DFT results

| Formula | Space group | System | Theory | Remark | Result |
|---|---|---|---|---|---|
| (001) BaAgVTe3 surface | P21/m, #11 | t_film = 9.5 Å | MS1 | - | max. atomic spin moment ms 2.077 μ_B |
| Zn2PbMnO6 | R3, #146 | - | PBEsol | - | max. atomic spin moment ms 2.673 μ_B; magnetocrystalline anisotropy energy E_MCA (positive favors an easy axis) 0.002 meV atom⁻¹; magnetocrystalline anisotropy energy density (positive for an easy axis) 0.022 MJ/m³; orbital contribution to the magnetic moment of the most magnetic element -0.026 μ_B |
| (110) orthorhombic BaVS3 surface | - | t_film = 5.7 Å | HSE06 | - | max. atomic spin moment ms 1.095 μ_B |
| Cd4MnS4Se | I-4 | (100) surface, 18.3 Å film | HSE06 | - | max. atomic spin moment ms 4.495 μ_B |
| HfSnO4 | Pmn21 | N substituting for O (next to 2 Hf and 1 Sn), 12.5% N | r2SCAN | doubtful | max. atomic spin moment ms 0.588 μ_B |
| (10-10) wurtzite MnSe surface | - | t_film = 10.8 Å | SCAN+rVV10 | not the ground state | max. atomic spin moment ms 4.502 μ_B |
| (110) Pd5Ni surface | P4/mmm, #123 | t_film = 3.8 Å | LDA | - | max. atomic spin moment ms 0.916 μ_B |
| K2Pd2CoS4 | Fmmm | (110) surface, 7.9 Å film | HISS | - | max. atomic spin moment ms 2.034 μ_B |
| BeV2O6 | C2, #5 | neutral vacant oxygen site (Va_O) (site 1 of 3), 36 atoms/cell | PBE0 | doubtful: differences from other cells or methods may come from unequal k-meshes, smearings or other settings | max. atomic spin moment ms 0.774 μ_B |
| SrFeO6I | P312 | - | PBEsol+U+SOC | not the ground state | max. atomic spin moment ms 4.251 μ_B; largest single-atom μ_orb (magnitude) 0.018 μ_B |
| Be2Hg5Te7 | Cm, #8 | neutral vacant mercury site (VHg) (site 4 of 5), 42 atoms/cell | B1WC | - | max. atomic spin moment ms 0.054 μ_B |
| (11-20) CoOsF6 surface | R-3, #148 | t_film = 7.8 Å | r2SCAN+rVV10 | - | max. atomic spin moment ms 2.719 μ_B |
| NaLiMnI2Br2 | C2, #5 | - | TASK | - | max. atomic spin moment ms 4.572 μ_B |
| (10-10) AuCoO2 surface | R-3m, #166 | t_film = 8.3 Å | r2SCAN+rVV10 | - | max. atomic spin moment ms 2.279 μ_B |
| Na2MoCl2F4 | C2/m, #12 | - | PBEsol | - | max. atomic spin moment ms 1.588 μ_B |
| CaAg2IrF8 | P2/m, #10 | - | HSE12s | - | max. atomic spin moment ms 0.664 μ_B |
| MgV4S8 | F-43m, #216 | - | PBEsol+SOC | - | max. atomic spin moment ms 1.392 μ_B; largest single-atom μ_orb (magnitude) 0.014 μ_B |
| Rb4K8Tl4SeCl15 | Cm, #8 | - | r2SCAN | - | max. atomic spin moment ms 0.536 μ_B |
| Fe5Al2Si | Fmmm, #69 | neutral silicon antisite on the iron site (SiFe) (14-fold site), 32 atoms/cell | LDA | - | max. atomic spin moment ms 2.103 μ_B |
| BaRuPtO6 | P312 | (11-20) surface, 7.9 Å film | r2SCAN+rVV10 | - | max. atomic spin moment ms 0.870 μ_B |
| Ca2MnI6 | R-3, #148 | atomically thin sheet, 1L nanosheet | r2SCAN+rVV10 | - | max. atomic spin moment ms 4.656 μ_B |
| TaVO5 | Pnma | Re substituting for Ta, 1 in 4 | r2SCAN+rVV10 | doubtful: differences from other cells or methods may come from unequal k-meshes, smearings or other settings | max. atomic spin moment ms 0.802 μ_B |
| (100) Li2TlMnBr6 surface | P-1, #2 | t_film = 5.2 Å | r2SCAN | - | max. atomic spin moment ms 3.923 μ_B |
| Er2Sn2O7 pyrochlore | - | - | AK13 | - | max. atomic spin moment ms 2.878 μ_B |
| Sr3HfFe2O9 | P-3m1, #164 | - | MVS | - | max. atomic spin moment ms 3.491 μ_B |
| InAl5Sb6 | P3m1, #156 | neutral vacant aluminum site (VAl) (site 1 of 5), 48 atoms/cell | TASK | - | max. atomic spin moment ms 0.246 μ_B |
| Mn2GeI6 | P-31m, #162 | atomically thin sheet, 1L nanosheet | rVV10 | not the ground state | max. atomic spin moment ms 4.520 μ_B |
| Sr2ScRuO6 | R-3, #148 | oxygen-site fluorine (FO), sublattice concentration 1/18 | PBEsol | not the ground state | max. atomic spin moment ms 1.489 μ_B |
| Sr2CrTaO6 | I4/m, #87 | neutral vacant strontium site (VSr), 30 atoms/cell | r2SCAN | not the ground state; doubtful: the run may have ended in a false, metastable or unconverged electronic or spin state | max. atomic spin moment ms 2.180 μ_B |
| (110) Sc5IrIn4 surface | P4/mmm, #123 | t_film = 4.5 Å | r2SCAN | - | max. atomic spin moment ms 0.000 μ_B |
| VSnSSe3 | Pm, #6 | atomically thin sheet, 2-layer stack | r2SCAN+D3(BJ) | doubtful: the cells may differ in a second way, such as a distortion that only some of them made, so their differences needn't come from the stated change | max. atomic spin moment ms 1.382 μ_B |
| Sr3SmRhO6 | R-3c, #167 | - | PBEsol | - | max. atomic spin moment ms 4.963 μ_B |